Calculated properties

crystal & symmetry & system & method & result \\
\hline
LuPd$_2$Si$_2$ & I4/mmm & Pt atom occupying a Pd lattice site, 1 in 10 & r2SCAN & lattice parameter a 4.084 Å; lattice parameter c 9.911 Å; average bond length at the dopant site (4 nearest neighbors) 2.435 Å; change in average atomic volume 0.067 % \\
Cs2CeBr6 & P-3m1 & - & r2SCAN & lattice parameter a 7.874 Å; lattice parameter c 6.426 Å; crystal density 4.261 g cm⁻³; mean nearest-neighbour (NN) spacing 3.033 Å; mean nearest-neighbor distance d$_{NN}$(Br) 2.784 Å \\
Hf$_6$C$_5$ & R$\bar{3}$m & Nb atom occupying a Hf lattice site (site 2 of 3), 1 in 18 & PBEsol & lattice parameter a 3.596 Å; lattice parameter c 41.41 Å; average bond length at the dopant site (4 nearest neighbors) 2.181 Å; change in average atomic volume -0.764 % \\
CdHgSeTe & P3m1 & - & r2SCAN & lattice parameter a 4.505 Å; lattice parameter c 14.72 Å \\
A15 Cr$_3$Ge & - & Fe atom occupying a Ge lattice site, 1 in 8 & r2SCAN & lattice parameter a 4.543 Å; average bond length at the dopant site (12 nearest neighbors) 2.518 Å; change in average atomic volume -0.237 % \\
Y4As3Sb & Cmmm & Te substituting for Sb, 1 in 4 & r2SCAN & lattice parameter a 8.384 Å; unit cell dimension b 11.84 Å; lattice parameter c 4.180 Å; average bond length at the dopant site (6 nearest neighbors) 3.067 Å; change in average atomic volume -0.158 % \\
BaPb$_2$Ti$_3$O$_9$ & Pm & - & r2SCAN & lattice parameter a 5.743 Å; unit cell dimension b 3.919 Å; lattice parameter c 8.894 Å \\
NaICl2 & P63/mmc & - & HSE06 & lattice parameter a 4.443 Å; lattice parameter c 15.51 Å; crystal density 2.766 g cm⁻³; mean nearest-neighbour (NN) spacing 2.639 Å; shortest interatomic distance d$_{min}$ 2.556 Å \\
BaCaAu$_2$ & P4/mmm & Sr atom occupying a Ba lattice site, 1 in 8 & r2SCAN & lattice parameter a 3.809 Å; lattice parameter c 7.479 Å; average bond length at the dopant site (14 nearest neighbors) 3.571 Å; change in average atomic volume -0.911 % \\
NbRh & P4/mmm & Mn atom occupying a Nb lattice site, 1 in 16 & r2SCAN & lattice parameter a 2.839 Å; lattice parameter c 3.834 Å; average bond length at the dopant site (12 nearest neighbors) 2.697 Å; change in average atomic volume -1.160 % \\
Sc$_2$Ni$_4$GaGe$_3$ & P$\bar{4}$m2 & Zn atom occupying a Ga lattice site, 1 in 4 & r2SCAN & lattice parameter a 3.862 Å; lattice parameter c 9.860 Å; average bond length at the dopant site (4 nearest neighbors) 2.378 Å; change in average atomic volume -0.104 % \\
HfTe2 & P-3m1 & Ta substituting for Hf, under -2.4% of biaxial strain in the (0001) plane, 25% Ta & rev-vdW-DF2 & lattice parameter a 3.841 Å; lattice parameter c 6.737 Å; average bond length at the dopant site (6 nearest neighbors) 2.826 Å; change in average atomic volume -0.655 % \\
SrCuO$_2$ & - & (100) film, about 9 Å thick & PBEsol & lattice parameter a 3.917 Å; unit cell dimension b 16.00 Å; mean nearest-neighbour (NN) spacing 2.000 Å; distance between the outermost atomic planes 7.410 Å \\
LuCuO$_2$ & R$\bar{3}$m & Hf atom occupying a Lu lattice site, 1 in 7 & r2SCAN & lattice parameter a 3.410 Å; lattice parameter c 17.10 Å; average bond length at the dopant site (6 nearest neighbors) 2.110 Å; change in average atomic volume -0.809 % \\
chalcopyrite CuAlTe$_2$ & - & Pd atom occupying a Cu lattice site, 1 in 8 & r2SCAN & lattice parameter a 6.034 Å; lattice parameter c 12.09 Å; average bond length at the dopant site (4 nearest neighbors) 2.641 Å; change in average atomic volume 0.403 % \\
La2PdSi3 & Fmmm & Ba substituting for La (next to 4 Pd and 8 Si), 1 in 8 & r2SCAN & lattice parameter a 8.349 Å; unit cell dimension b 8.919 Å; lattice parameter c 14.46 Å; average bond length at the dopant site (12 nearest neighbors) 3.342 Å; change in average atomic volume 1.643 % \\